Simulation summary

CoCuIn2 (No. 187), at 3 GPa | PBEsol | N(E) within ~0.2 eV of EF: 0.682 states/eV per atom | spin polarization ratio near the Fermi energy: -26.16 % | largest single-site spin moment (m_max): 0.767 Bohr magnetons
PdNb2S3Se3 (Cm), -0.8% uniaxial strain along [010] | vdW-DF2 | N(E) within ~0.2 eV of EF: 0.150 states/eV per atom | strain energy per atom: 0.612 meV per atom | uniaxial stress σ (positive in tension): -1.013 GPa